DFT results

With r2SCAN, we obtain for Ba1 Be2 Ge2 O7 (Pmn2<sub>1</sub>) a volume of 12 Å³ per atom.